formula & experiment & method & remark & result \\
\hline
RuSi(110) (P2$_{1}$3)/GaN(110) (F$\bar{4}$3m) & - & r2SCAN+rVV10 with HSE06 band edges & - & band offset VBM(film) − VBM(substrate) 1.91 eV; band offset CBM(film) − CBM(substrate) -0.399 eV \\
TiTe$_{2}$–ML SnSe interface & - & r2SCAN+rVV10 with HSE06 band edges & this method failed a lab check: a barrier's change between two contacts, against spectra & electron injection barrier 1.41 eV; hole injection barrier 0.140 eV \\
Ni(001) in contact with rock salt-type SrO(001) & - & r2SCAN+rVV10 & - & interlayer distance at the interface 2.36 Å \\
ZrN(100) (Fm$\bar{3}$m) on top of W(100) (Im$\bar{3}$m) & - & r2SCAN+rVV10 & - & work per unit area to separate the interface into two free surfaces 6.42 J/m2; closest atomic contact across the interface 2.18 Å; contact potential difference -2.12 eV \\
Al in Cu at 500 K & - & r²SCAN & - & GB segregation free energy -0.134 eV; segregation energy at the most favorable site -0.232 eV; volume change per solute atom 2.64 Å^3 \\
orthorhombic Ag2BaSnSe4(001) deposited on trigonal SiO2(01-11) & - & r2SCAN+rVV10 with HSE06 band edges & - & band offset VBM(film) − VBM(substrate) 4.14 eV; band offset CBM(film) − CBM(substrate) -2.85 eV \\
Ac(110) (Fm$\bar{3}$m) on top of Ba$_{2}$CaWO$_{6}$(112) (I4/m), coincidence cell 3 & - & r2SCAN+rVV10 & this method failed a lab check: work of separation & work per unit area to separate the interface into two free surfaces 1.83 J/m2 \\
anti-Ruddlesden–Popper As$_{2}$Ca$_{4}$O & - & HSE06 with spin-orbit coupling where it matters, at 300 K & - & HSE06 hole DOS mass 0.75 m₀ \\
In$_{x}$Ga$_{1-x}$Sb (x = 0.1875)/AlSb heterojunction (substrate: In$_{0.25}$Al$_{0.75}$Sb(001)) & - & HSE06 + SOC & - & band offset CBM(second layer) − CBM(first layer) 0.674 eV; band offset VBM(first layer) − VBM(second layer) 0.465 eV; computed band gap of the first layer 0.232 eV; computed band gap of the second layer 1.37 eV \\
TaO$_{2}$(110) (P4$_{2}$/mnm) on top of Li$_{3}$P(0001) (P6$_{3}$/mmc), coincidence cell 3 & - & r2SCAN+rVV10 & this method failed a lab check: work of separation & work per unit area to separate the interface into two free surfaces 1.16 J/m2 \\
Al(100) (Fm$\bar{3}$m)/InP(100) (F$\bar{4}$3m) interface, coincidence cell 2 & Al on InP: Schottky barrier for electrons 0.5 eV ((100) face, 300 K, n-type, chemically etched surface, I-V), Schottky barrier for holes 0.92 eV ((100) face, 300 K, p-type, chemically etched surface, photoresponse) & r2SCAN+rVV10 with HSE06 band edges & this method failed a lab check: a barrier's change between two metals on one substrate & electron injection barrier 0.583 eV; hole injection barrier 0.799 eV \\
P3121 Se(10-10) on P-4m2 AlGaAs2(100) [zincblende (110)] & - & r2SCAN+rVV10 & - & work per unit area to separate the interface into two free surfaces 0.718 J/m2; closest atomic contact across the interface 2.35 Å; interfacial dipole 0.104 eV \\
R-3m Bi2Se3(0001) on I4/mcm TlInTe2(100), fit 2 & - & r2SCAN+rVV10 with HSE06 band edges & - & band offset VBM(film) − VBM(substrate) -0.352 eV; band offset CBM(film) − CBM(substrate) -1.04 eV \\
PbS(110) (Fm$\bar{3}$m)/Ca$_{3}$PN(110) (Pm$\bar{3}$m), coincidence cell 2 & - & r2SCAN+rVV10 with HSE06 band edges & - & band offset VBM(film) − VBM(substrate) -0.522 eV; band offset CBM(film) − CBM(substrate) -1.70 eV \\
ScAs(100) (Fm$\bar{3}$m) on top of Au(100) (Fm$\bar{3}$m) & - & r2SCAN+rVV10 & - & work per unit area to separate the interface into two free surfaces 1.65 J/m2; closest atomic contact across the interface 2.52 Å; contact potential difference -0.791 eV \\
Pt(100) (Fm$\bar{3}$m) on top of 6H SiC(10$\bar{1}$0) & - & r2SCAN+rVV10 & this method failed a lab check: work of separation & work per unit area to separate the interface into two free surfaces 4.40 J/m2 \\